Calculated properties

RPBE//rev-vdW-DF2 gives an adlayer of N(CH3)2 on Al/Cu-terminated θ-CuAl2(101) (1.41 nm² cell) (remark: not checked against measurements; the surface itself rearranges; may be far too high, as forms that rebuild the surface were set aside) a mean formation energy per adsorbate at 6.4 per nm², referenced to CH4(g), NH3(g) and H2(g) of 3.18 eV.
r2SCAN+rVV10//rev-vdW-DF2 gives an adlayer of OH on Al-terminated D023-ZrAl3(110) (1.47 nm² cell) (remark: not checked against measurements; the surface itself rearranges) an adsorbate formation energy averaged over the layer, 10.2 nm⁻², with chemical potentials set by H2O(g) and H2(g) of -1.58 eV, an adsorbate formation energy averaged over the layer, 12.2 nm⁻², with chemical potentials set by H2O(g) and H2(g) of -1.57 eV, an adsorbate formation energy averaged over the layer, 14.3 nm⁻², with chemical potentials set by H2O(g) and H2(g) of -1.57 eV and an adsorbate formation energy averaged over the layer, 16.3 nm⁻², with chemical potentials set by H2O(g) and H2(g) of -1.56 eV.